{"compound": "La11Mg9Co4", "space_group": "Cmmm", "system": "(130) surface", "method": "DFT (r2SCAN)", "γ_surf [J/m2]": 0.81}
{"compound": "kyanite (Al2SiO5)", "system": "(001) facet", "method": "r²SCAN+rVV10", "γ_surf [J/m2]": 1.43}
{"compound": "zinc tin nitride", "space_group": "No. 156", "system": "(10-12) facet", "method": "DFT (r2SCAN)", "γ_surf [J/m2]": 1.46}
{"compound": "Al4SbP3", "space_group": "No. 215", "system": "(210) facet", "method": "DFT (r2SCAN)", "remark": "may be polar", "γ_surf [J/m2]": 1.17}
{"compound": "Zr5Pb3", "space_group": "No. 193", "system": "(0001) facet", "method": "DFT (r2SCAN)", "γ_surf [J/m2]": 1.36}
{"compound": "DyTiFe5Co6", "space_group": "No. 44", "system": "(110) facet", "method": "DFT (r2SCAN)", "γ_surf [J/m2]": 2.18}
{"compound": "Mg3HgO4", "space_group": "No. 31", "system": "(210) facet", "method": "DFT (r2SCAN)", "γ_surf [J/m2]": 1.16}
{"compound": "Ga4GeAs2Te", "space_group": "No. 121", "system": "(101) facet", "method": "r²SCAN+rVV10", "γ_surf [J/m2]": 0.87}